{"formula": "BO2N", "case": "sheet, +0.5% uniaxial strain in its plane, at right angles to a shortest lattice vector", "xc": "PBE0@PBE", "calculated energy band gap [eV]": 3.21}